formula & space group & case & theory & remark & surface energy σ [J/m2] \\
\hline
monoclinic germanium(IV) oxide & P2_1/c & (001) slab, d_slab = 4.4 Å & DFT (LDA) & doubtful: it includes the strain energy of another functional's geometry & 1.85 \\
ScZr8 & P6/mmm & (10-10) surface, 7.4 Å film & hybrid DFT (HSE06) & doubtful: it includes the strain energy of another functional's geometry & 2.12 \\
palladium monotelluride (PdTe) & R3m & (11-20) slab, d_slab = 11.0 Å & DFT-PBEsol & - & 0.56 \\
IrInO4 & P2_1/c & (001) slab, d_slab = 13.1 Å & r2SCAN+SOC & doubtful: it includes the strain energy of another functional's geometry & 1.50 \\